Simulation summary

HSE06 gives a (001)-oriented surface of Rb2Pb4O7 (P-1) (Pb termination above Pb and O, from the bulk band edges) an E_vac − E_CBM of 4.1 eV.
HSE06 predicts that a (110)-oriented surface of cubic double perovskite Ba2MgWO6 (2 O termination above Ba2MgWO2, from the bulk band edges) has an E_vac − E_CBM of 2.6 eV.
HSE06 predicts that the (10-1) surface of AgO (P21/c) (ending in O over 2 Ag, from the bulk band edges) has an E_vac − E_CBM of 5.3 eV.
HSE06 gives a (10-1)-oriented surface of CsOH·3H2O (P21/c) (H termination above CsH, from the bulk band edges) an E_vac − E_CBM of 0.3 eV.
r2SCAN+U predicts that a (010)-oriented surface of Ca6Ni5O15 (P21) (Ca2O termination above CaO, from the bulk band edges) has an E_vac − E_CBM of 3.2 eV.
HSE06 predicts that a (001)-oriented surface of RbCON4H (P-1) (2 N termination above RbN, from the bulk band edges) has an E_vac − E_CBM of 0.6 eV.
r2SCAN+rVV10 gives a (20-1)-oriented surface of Ge2SiAs3 (C2/m) (As termination above As and As, from the bulk band edges) an E_vac − E_CBM of 4.1 eV.
HSE06 gives a (100)-oriented surface of Nd3Au3Bi4 (I-43d) (NdAu termination above 2 Bi, from the bulk band edges) (remark: 4f levels left out) an E_vac − E_CBM of 3.5 eV.